Within PBEsol, the (100) surface of GaAlS3 (space group C2/m) (22.7 Å film) is found to have a mean distance to the closest neighbouring atom of 2.286 Å, a vertical distance between the film's topmost and bottommost nuclei of 20.65 Å and a min. internuclear distance of 2.231 Å.
Within r2SCAN+rVV10, the (110) surface of InGaS3 (space group C2/m) (11.0 Å film) is found to have an ionisation energy of 5.76 eV.